Computed values

a (1 0 0)-oriented Fe$_{4}$Co surface in #12 (3.5 Å thick film) was studied in r2SCAN (remark: doubtful: it includes the strain energy of another functional's geometry), where its surface energy σ equals 3.34 J m-2.

a (1 1 0)-oriented zinc-blende boron nitride surface (9.0 Å thick film) was studied in PBE, where its surface energy σ equals 2.78 J m-2.

Within PBE, a (1 0 0)-oriented HfWTe$_{8}$ surface in #89 (13.2 Å thick film) is found to have a surface energy σ of 0.15 J m-2.

a (1 0 1)-oriented Sr-122 surface in #139 (11.3 Å thick film) was studied in PBE (remark: doubtful), where its surface energy σ equals 0.92 J m-2.

a (0 1 0)-oriented In$_{2}$AlAs$_{2}$Sb surface in #44 (6.5 Å thick film) was studied in PBE+D3 (remark: doubtful: it includes the strain energy of another functional's geometry), where its surface energy σ equals 0.72 J m-2.

Within PBE, the (010) surface of TaNbW2Mo2 in Amm2 (9.0 Å film) (remark: doubtful: it includes the strain energy of another functional's geometry) is found to have a surface energy σ of 2.77 J m-2.

Within LDA, a (1 1 1)-oriented L12 PtFe$_{3}$ surface in #221 (6.5 Å thick film) (remark: doubtful: it includes the strain energy of another functional's geometry) is found to have a surface energy σ of 2.51 J m-2.

Within vdW-DF-cx, a (0 0 1)-oriented TaNb$_{2}$C$_{3}$ surface in #71 (19.0 Å thick film) (remark: doubtful: it includes the strain energy of another functional's geometry) is found to have a surface energy σ of 3.54 J m-2.

a (11-20)-oriented Ti$_{2}$SeS surface in #187 (8.2 Å thick film) was studied in PET-OMat-S (machine-learned potential), where its surface energy σ equals 0.92 J m-2.

The (11-20) surface of InAlNSb in P3m1 (7.8 Å film) was studied in PET-OMat-S (machine-learned potential), where its surface energy σ equals 0.14 J m-2.

Within PBEsol, the (100) surface of BaAl2Te4 in I422 (8.5 Å film) is found to have a surface energy σ of 0.22 J m-2.

Within EAM (force field), a (1 1 0)-oriented L10 NiFe surface (7.1 Å thick film) is found to have a surface energy σ of 1.90 J m-2.

a (1 0 0)-oriented YAlSi surface in #63 (8.0 Å thick film) was studied in PBEsol, where its surface energy σ equals 1.43 J m-2.

The (100) surface of theta-Al2Cu in I4/mcm (6.1 Å film) was studied in EAM (force field), where its surface energy σ equals 1.28 J m-2.

a (1 1 0)-oriented bcc tantalum surface (18.6 Å thick film) was studied in EAM (force field), where its surface energy σ equals 1.97 J m-2. In experiments on Ta (bcc, Im-3m), the mean surface energy is 2.8 J/m².

Within PET-MAD-S 1.6 (machine-learned potential), a (11-20)-oriented MoSi$_{3}$C$_{4}$ surface in #156 (4.6 Å thick film) is found to have a surface energy σ of 2.50 J m-2.

a (11-20)-oriented Pb$_{2}$SSe surface in #166 (6.4 Å thick film) was studied in PBE (remark: doubtful: it includes the strain energy of another functional's geometry), where its surface energy σ equals 0.50 J m-2.

Within MACE-MPA-0 (machine-learned potential), a (11-20)-oriented Zn$_{2}$SeTe surface in #156 (6.2 Å thick film) is found to have a surface energy σ of 0.21 J m-2.

The (110) surface of CsCl-type LaHg in Pm-3m (11.1 Å film) was studied in MACE-MPA-0 (machine-learned potential), where its surface energy σ equals 0.64 J m-2.

a (1 0 0)-oriented alpha-tungsten diphosphide surface (11.1 Å thick film) was studied in AM05 (remark: doubtful: it includes the strain energy of another functional's geometry), where its surface energy σ equals 1.80 J m-2.

a (11-20)-oriented Cs$_{6}$O$_{2}$ICl surface in #187 (8.1 Å thick film) was studied in PBE, where its surface energy σ equals 0.06 J m-2.

The (11-20) surface of Ga2AlAs2Sb in P3m1 (10.3 Å film) was studied in TPSS (remark: doubtful: it includes the strain energy of another functional's geometry), where its surface energy σ equals 0.51 J m-2.

Within PBEsol, a (0001)-oriented Mg$_{3}$Au surface in #194 (4.2 Å thick film) is found to have a surface energy σ of 0.94 J m-2.

Within PBE, a (0001)-oriented alpha-alumina surface in #167 (8.7 Å thick film) is found to have a surface energy σ of 1.55 J m-2. As measured, Al2O3 (R-3c) has a mean surface energy of 1 J/m² (from equilibrium with liquid nickel, sessile drop).

a (1 1 0)-oriented PdAsSe surface in #198 (4.3 Å thick film) was studied in PBEsol, where its surface energy σ equals 0.78 J m-2.

The (11-20) surface of MnSiSb2 in P3m1 (4.0 Å film) was studied in PET-OMat-S (machine-learned potential), where its surface energy σ equals 0.43 J m-2.

Within PBEsol, a (0 1 0)-oriented Zn$_{2}$CdHg$_{3}$Te$_{6}$ surface in #8 (13.4 Å thick film) is found to have a surface energy σ of 0.19 J m-2.

Within PBE, a (10-10)-oriented TiCoSi surface in #189 (10.4 Å thick film) is found to have a surface energy σ of 2.80 J m-2.

Within PBE, a (1 0 1)-oriented AuTl$_{2}$ surface in #140 (6.8 Å thick film) is found to have a surface energy σ of 0.28 J m-2.

a (0001)-oriented Fe$_{2}$Mn surface in #164 (6.0 Å thick film) was studied in MEAM (force field) (remark: not the ground state), where its surface energy σ equals 2.05 J m-2.

The (100) surface of Ba3LaAs2 in Immm (4.7 Å film) was studied in PBEsol, where its surface energy σ equals 0.40 J m-2.

a (10-10)-oriented ScAgGe surface in #189 (9.8 Å thick film) was studied in r2SCAN (remark: doubtful: it includes the strain energy of another functional's geometry), where its surface energy σ equals 1.51 J m-2.